DFT results

At the r2SCAN level, Ag2FPd in #160 shows a volume of 14.8 Å³/atom.
According to r2SCAN+rVV10, AsBa3O4RhSc in #129 has a formation energy of -2.69 eV/atom.
At the r2SCAN level, AcBO3 in Pnma shows a mean surface energy of the equilibrium shape of 0.88 J/m², a share of the equilibrium shape on its main form of face of 30 %, a flatness of the equilibrium shape of 1.3, an elongation of the equilibrium shape of 1.01, a sphericity of the equilibrium shape of 0.92 and a formation energy of a 5 nm particle of -3.269 eV per atom.
At the r2SCAN+U level, B16Bi8Fe7LaO48 in #2 shows a volume of 11.1 Å³/atom.
At the HSE06 level, Al2Si4O10(O2) in P-1 shows a calculated band gap of 5.71 eV.
According to r2SCAN+rVV10, Al6Ba2La4NaZn14 in #139 has a shear modulus of 28 GPa and a Young's modulus of 69 GPa.
At the r2SCAN level, a dilute Cu solute in C4Hf2TaW in #194 shows a heat of solution of Cu of 2.88 eV, a heat of solution of Cu at saturation of 2.88 eV, a change of volume by one atom of Cu of -1.7 Å³ and an excess of the heat at saturation over that from the element of 0.00 eV.
At the r2SCAN level, As4Ba2O2TaTi3 in #51 shows a shear modulus of 42 GPa and a Young's modulus of 108 GPa.
At the HSE06 level, rocksalt MgS in #225 shows a net magnetic moment of 0.00 μB/atom.
At the r2SCAN level, Ge12O48PbSi11 in #1 shows a density of 3.69 g/cm³, an energy above competing phases of 110 meV/atom and a cohesive energy of 5.48 eV/atom.
At the r2SCAN level, C2K2Pd in #164 shows a bulk modulus of 38 GPa.
According to r2SCAN, Al2Ni in #225 has a calculated band gap of 0.00 eV.
At the HSE06 level, celestine (O4SSr) shows a formation energy of -2.31 eV/atom. Experimentally, O4SSr (Pnma) has a formation enthalpy of -1453.1 kJ/mol (298 K).
According to r2SCAN, C2Hf2NO2Zr2 in #166 has a formation energy of -2.08 eV/atom.
At the HSE06 level, LiNbO3-type ZnTiO3 in R3c shows a calculated band gap of 4.57 eV. As measured, ZnTiO3 (R-3) has a band gap of 3.06 eV.
At the r2SCAN level, K2NiF4-type O4SnSr2 in #139 shows a net magnetic moment of 0.00 μB/atom.